DFT results

According to r2SCAN ΔSCF on r2SCAN+rVV10 geometries, a C atom (bonded to 2 H, C and Al; one of 3 alike) of intact adsorbed AlEt3 on Ru(0001) surface with a 1/4 ML p(2×2) oxygen adlayer in hcp hollow sites (adsorption density 0.99 nm⁻²) (remark: its lab check passed, but had no case like this) has a BE(C 1s) relative to the Fermi edge with single-line experimental calibration of 282.84 eV. According to HSE06 ΔSCF on r2SCAN+rVV10 geometries, a C atom (in C6H17HfN2O2; bonded to 2 H, N and C; one of 2 alike) of the adsorbed product of the step O-Hf(NEtMe)3* + H2O2 → O-Hf(NEtMe)2(OOH)* + HNEtMe (earlier: Hf(NEtMe)4 binds at O-H and loses NEtMe as HNEtMe) on hydroxylated α-cristobalite SiO2(101) (single silanols, 4.9 OH/nm²) (adsorption density 0.61 nm⁻²) (remark: its lab check passed, but had no case like this; the product may have lower forms) has an EB(C 1s) (adsorbate-free surface E_vac = 0, calibrated to one experimental line) of 290.66 eV. According to r2SCAN ΔSCF on r2SCAN+rVV10 geometries, a C atom (bonded to 2 H, C and Al; C-C 1.54 Å, C-Al 1.99 Å) of intact adsorbed AlEt3 on bare α-Al2O3(0001) (coverage 0.73 per nm²) (remark: its lab check passed, but had no case like this; at best metastable, as a reacted form is lower) has an EB(C 1s) (adsorbate-free surface E_vac = 0, calibrated to one experimental line) of 288.65 eV. At the PBEsol ΔSCF on r2SCAN+rVV10 geometries level, a C atom (bonded to H and 2 C, and to Mo of the surface) of intact adsorbed CoCp2 on adsorbate-free Mo(110) (adsorption density 0.89 nm⁻²) (remark: its lab check passed, but had no case like this; partly dissociated, with a bond stretched by over 18%) shows a BE(C 1s) relative to the Fermi edge with single-line experimental calibration of 283.88 eV. At the RPBE ΔSCF on r2SCAN+rVV10 geometries level, a C atom (bonded to 3 H and Si; one of 3 alike) of intact adsorbed SiMe3Cl on Ir(111) slab with a p(2×2) array of O adatoms in threefold fcc positions (¼ monolayer) (adsorption density 0.98 nm⁻²) (remark: its lab check passed, but had no case like this; at best metastable, as a reacted form is lower; the hole is probably overscreened in this small cell) shows a BE(C 1s) relative to the Fermi edge with single-line experimental calibration of 284.21 eV. At the PBEsol ΔSCF on r2SCAN+rVV10 geometries level, a C atom (in CH3; bonded to 3 H, and to In of the surface) of reacted (3-dimethylaminopropyl)dimethylindium (split into C6H15InN (on O) and CH3 (on In)) on bare a-InGaZnO4 surface (adsorption density 0.86 nm⁻²) (remark: its lab check passed, but had no case like this; one small patch, and a learned potential made the glass; other products may be lower) shows an EB(C 1s) (adsorbate-free surface E_vac = 0, calibrated to one experimental line) of 289.54 eV. According to HSE06 ΔSCF on r2SCAN+rVV10 geometries, a C atom (bonded to 3 H and O) of intact adsorbed MeOH on a-HfO2 (6.7 OH/nm²) (adsorption density 0.84 nm⁻²) (remark: its lab check passed, but had no case like this; one small patch, and a learned potential made the glass) has an EB(C 1s) (adsorbate-free surface E_vac = 0, calibrated to one experimental line) of 291.31 eV. At the PBEsol ΔSCF on r2SCAN+rVV10 geometries level, a C atom (in C2H5; bonded to 3 H and C, and to Ru of the surface) of reacted ZnEt2 (split into C2H5Zn (on Ru) and C2H5 (on Ru)) on bare RuAl(110) (coverage 1.00 per nm²) (remark: its lab check passed, but had no case like this; other products may be lower) shows a BE(C 1s) relative to the Fermi edge with single-line experimental calibration of 285.13 eV. At the PBEsol ΔSCF on r2SCAN+rVV10 geometries level, a C atom (bonded to 3 H and N; one of 2 alike) of intact adsorbed HNMe2 on dimerized Si(100) (2×1) with a monolayer of F, one on each dimer atom (adsorption density 0.85 nm⁻²) shows an EB(C 1s) (adsorbate-free surface E_vac = 0, calibrated to one experimental line) of 291.69 eV. At the PBEsol ΔSCF on r2SCAN+rVV10 geometries level, a C atom (bonded to 3 H and N; one of 10 alike) of intact adsorbed Ta(NMe2)5 on clean (100) surface of TiN (adsorption density 0.86 nm⁻²) (remark: its lab check passed, but had no case like this; the hole is probably overscreened in this small cell) shows a BE(C 1s) relative to the Fermi edge with single-line experimental calibration of 286.00 eV. At the PBEsol ΔSCF on r2SCAN+rVV10 geometries level, a C atom (in C4H12NSi; bonded to 2 H, N and C; one of 2 alike) of the adsorbed product of the step N-H* + SiH2(NEt2)2 → N-SiH2(NEt2)* + HNEt2 on β-Si3N4(0001) surface with 6.0 NH2 and 6.0 NH groups per nm² (adsorption density 0.67 nm⁻²) (remark: its lab check passed, but had no case like this; the product may have lower forms) shows an EB(C 1s) (adsorbate-free surface E_vac = 0, calibrated to one experimental line) of 289.95 eV.